Calculated properties

* ZnF2(110) facet, ligand transfer F* + Hhfac → hfac* + HF, which hands hfac to a top Zn atom (originally bonded to 5 F), surface area of 1.65 nm² per cell: HSE06-D3(BJ)//r2SCAN+rVV10 (remark: r2SCAN+rVV10 missed its lab check on barriers; a lower path may exist; no saddle was found; the product has a lower form) barrier height measured from the adsorbed state 1.03 eV, effective activation energy Ea,eff (largest uphill climb from any state to a later one, desorption included) 1.03 eV
* In-Ga-Zn oxide (amorphous, 5:1:3 metal atomic ratio), In atom (bonded to 5 O; 2.81 Å from the defect) at interstitial H (charge -1; as a hydroxyl; nearest metals Ga at 2.4 Å, Ga at 2.6 Å, Zn at 2.6 Å, In at 2.7 Å and In at 2.8 Å): r2SCAN meta-GGA (remark: not checked against measurements; a learned potential made the glass; it may ionize in a larger cell; metals trap two of the electrons, and in HSE06 such forms are almost never as stable as charge +1; includes a lasting rearrangement of the glass; without the cell's charged background, about 0.2 eV higher per unit of positive charge; with the core hole its sign may differ) In 1s binding energy shift in the initial-state approximation, relative to the In mean in the pristine film -0.24 eV, initial-state In 1s core-level binding energy shift relative to the same atom in the defect-free structure -0.01 eV